DFT results

Calculations on a Zn atom (bonded to 4 O; 2.97 Å from the defect) at interstitial H (charge -1; as a hydroxyl; nearest metals Zn at 2.5 Å, Ga at 2.5 Å, In at 2.6 Å, In at 2.7 Å and Zn at 3.0 Å) in amorphous InGaZnO4 of low density (5.24 g/cm³) with HSE06 on r2SCAN geometries (remark: such values missed their lab check; a learned potential made the glass; metals trap two of the electrons, and in HSE06 such forms are almost never as stable as charge +1; includes a lasting rearrangement of the glass) yield a ⁶⁷Zn NMR quadrupolar coupling parameter C_Q of 30.6 MHz.